First-principles data

r2SCAN gives tetragonal CrIr6Ti in No. 123 a density of states within about 0.4 eV of the Fermi level of 0.743 states/eV per atom, a spin polarisation near the Fermi level of 26.68 % and a largest spin moment on one atom of 2.188 μB.
r2SCAN gives orthorhombic Al3Cu5Pt4Ta2Ti2 in No. 42 a density of 11.76 g/cm³, a mean distance to the nearest neighbour of 2.581 Å, a lattice constant a of 7.854 Å, a lattice constant b of 7.973 Å, a lattice constant c of 14.77 Å and a mean distance from Al to its 12 nearest neighbours of 2.733 Å.
HSE06 predicts that trigonal Ge2SSe2Sn in No. 156 has a calculated widest gap near the Fermi level of 0.408 eV and a calculated gap between filled and empty levels of 0.408 eV.
HSE06 predicts that the (100) surface of Ti3MoN2 in C2/m (12.7 Å film) has a work function of 3.25 eV.
mBEEF predicts that Fe(Mn) in tetragonal MnMoNbTa in No. 99 (sublattice concentration 1/8) has a density of states within about 0.4 eV of the Fermi level of 0.630 states/eV per atom.
r²SCAN+SOC predicts that the (100) surface plane of tetragonal ordered SnAs0.8P0.2 in No. 139 (8.0 Å slab) has a calculated band gap of 0.00 eV.
r2SCAN predicts that the (10-11) surface plane of rhombohedral Mn7Zr6 in No. 166 (4.2 Å slab) has a work function of 3.33 eV.
LDA gives the (11-20) surface of SrGe2 in R-3m (6.2 Å film) a calculated band gap of 0.00 eV.